Calculated properties

Crystal	Space group	Theory	Result
orthorhombic MgSb2Se4	Cmc21	r2SCAN+rVV10	formation energy -0.63 eV per atom
tetragonal MgLiCsS2	I-4m2	AFQMC on cohesion (against r2SCAN)	correction by AFQMC to the cohesive energy 0.06 eV per atom
hexagonal AlHf2B6	P6/mmm	r²SCAN	formation energy -0.67 eV per atom
Hf7ZrO16	P-1	r²SCAN	density 9.55 g/cm³; energy above competing phases 0 meV/atom; cohesive energy 7.78 eV/atom